Calculated properties

Compound, Symmetry, Case, Method, Remark, γ_surf [J/m²]
CdZn2Se3, P3m1, "(11-20) surface, 6.1 Å film", PET-OMAD-S (machine-learned potential), -, 0.37
Ag3In, I4/mmm, "(100) slab, 6.2 Å slab", r²SCAN, -, 0.90
Ta3AsP2, P-6m2, "(11-20) slab, 8.3 Å slab", HSE, doubtful: it includes the strain energy of another functional's geometry, 2.63
La3RhNi2Sn3, P-62m, "(10-10) slab, 19.2 Å slab", GGA-PBEsol, -, 1.23
VPt4, I4/m, "(101) surface, 9.8 Å film", r²SCAN, -, 2.39
TiNbMnRu, F-43m, "(110) slab, 8.6 Å slab", r²SCAN, "doubtful: a missing or small moment may come from starting with too little spin, or none", 2.85
CaAuP, P63/mmc, "(11-20) slab, 4.2 Å slab", PET-MAD-S 1.6 (machine-learned potential), -, 0.97
Ta5Pt, C2/m, "(110) slab, 6.3 Å slab", GGA-PBEsol, -, 2.98
FrCuAs, C2/m, "(110) slab, 11.9 Å slab", HSE, doubtful: it includes the strain energy of another functional's geometry, 0.51
TiPo, P63/mmc, "(11-20) slab, 7.4 Å slab", TM, doubtful: it includes the strain energy of another functional's geometry, 0.76
TaCo2Ni, R-3m, "(0001) slab, 6.2 Å slab", GGA-PBEsol, -, 3.17
BaVS3 (barium vanadium sulfide), C2221, "(110) slab, 22.9 Å slab", HSE, doubtful: it includes the strain energy of another functional's geometry, 0.04